β-disilver selenide, (021) face; r2SCAN; surface energy: 0.38 J m⁻²
KV(HPO4)(PO4) (Pc, monoclinic); r2SCAN+U (remark: the magnetic order is undecided); maximum local moment m_max: 0.78 μB; magnetization: 0.07 T; energy change from FM to the most stable non-FM ordering: 0.0 meV per magnetic atom
NbMo4 (C2/m, monoclinic), (310) face; r2SCAN; surface energy: 3.11 J m⁻²
LaMnN3 (C2/m, monoclinic); HSE06; calculated minimum direct band gap: 2.20 eV; calculated band gap in the presence of spin-orbit coupling: 1.93 eV
SrGa4O7 (C2/c, monoclinic); r2SCAN0; E_f: -2.36 eV atom⁻¹
Mg2WN3 (C2/c, monoclinic); HSE06; calculated Eg: 0.00 eV
Ti4CrGe3 (P-31m, trigonal); r2SCAN; ρ_calc: 6.24 g cm⁻³; decomposition energy (negative if stable): 23 meV/atom; atomisation energy per atom: 4.86 eV atom⁻¹; total DOS at the Fermi energy: 0.49 per eV per atom
Be2PbSiP4 (I-4, tetragonal), (001) face; r2SCAN (remark: may be polar); surface energy: 1.02 J m⁻²
Nb2VB6 (P6/mmm, hexagonal); r2SCAN; E_f: -0.75 eV atom⁻¹
SmRuGe (P4/nmm); r2SCAN; ρ_calc: 8.71 g cm⁻³; decomposition energy (negative if stable): 33 meV/atom; total DOS at the Fermi energy: 0.70 per eV per atom
Ca3CrSe5 (P6_3/mcm, hexagonal); r2SCAN; ρ_calc: 4.63 g cm⁻³; decomposition energy (negative if stable): 155 meV/atom; atomisation energy per atom: 4.12 eV atom⁻¹; total DOS at the Fermi energy: 0.06 per eV per atom
CaHf4Se8 (R-3m, rhombohedral); r2SCAN; shear modulus G: 29 GPa; E-modulus: 71 GPa
silver disilicate (Ag6Si2O7) (P2/c, monoclinic); AMSET (on r2SCAN's bands); photodiode electron mobility μn: 25.1 cm²/Vs; μp in the photodiode: 1.0 cm²/Vs
Ti3TaGe2C2 (P3m1, trigonal); r2SCAN; shear modulus G: 107 GPa; E-modulus: 268 GPa
CuCd2GaS4 (Cm, monoclinic); r2SCAN; E_f: -0.68 eV atom⁻¹
HfZnAl2 (Cmcm), (112) surface; r2SCAN; E_vac − EF: 4.34 eV